Simulation summary

TlGaAl2Sb4 [P-4m2]
functional: PET-OMat-S (machine-learned potential)
E_form: -0.06 eV atom⁻¹

ordered Na0.5Li0.5Br [No. 123]
functional: PBEsol
E_form: -1.65 eV atom⁻¹

LaZrFe4Si4 [C2/m]
functional: PBEsol
remark: doubtful: it includes the strain energy of another functional's geometry
E_form: -0.66 eV atom⁻¹

BaY2MnO5 [I4/mcm]
functional: PBE+U
E_form: -3.25 eV atom⁻¹

Hf1 N2 Nb1 [No. 123]
functional: LAK
remark: doubtful: it includes the strain energy of another functional's geometry
E_form: -1.41 eV atom⁻¹

KLiNb2O6 [R3m]
functional: PBE
E_form: -2.23 eV atom⁻¹

HfTaCSi [R3m]
functional: PBE
E_form: -0.56 eV atom⁻¹

Lu2Si3N4O3 [P-421m]
functional: r²SCAN
E_form: -2.29 eV atom⁻¹

ordered Hf0.75Ti0.25B [No. 65]
functional: r²SCAN
remark: doubtful: it includes the strain energy of another functional's geometry
E_form: -0.43 eV atom⁻¹

F2 Li1 Mn2 N2 [No. 8]
functional: PBE
remark: not the ground state
E_form: -1.21 eV atom⁻¹

ordered MoS0.5Se1.5 [No. 164], P-3m1 ordered phase, 5% dissimilar pairs
functional: r2SCAN+D3(BJ)-ATM
E_form: -0.82 eV atom⁻¹

F6 Li1 Ni3 O2 [No. 14]
functional: PBE+U
E_form: -1.90 eV atom⁻¹

cristobalite-type boron arsenate [No. 82]
functional: LDA
E_form: -1.85 eV atom⁻¹

Si2 Ti1 W1 [No. 6]
functional: PET-MAD-S 1.6 (machine-learned potential)
remark: doubtful: it relaxed to a cell whose proportions differ from the given one's by over 8%
E_form: -0.40 eV atom⁻¹

Cd1 Hg5 S6 [No. 6]
functional: PBE+D3(BJ)
E_form: -0.42 eV atom⁻¹

Ge4 O8 W1 Zr1 [No. 10]
functional: LAK
remark: doubtful: it includes the strain energy of another functional's geometry
E_form: -1.81 eV atom⁻¹